Computed values

- PdZnP [Pnma]: r²SCAN crystal density 7.40 g/cm³, E_hull (compound itself excluded from the hull) 223 meV per atom, cohesion energy 3.27 eV atom⁻¹, DOS(E_F) 0.37 per eV per atom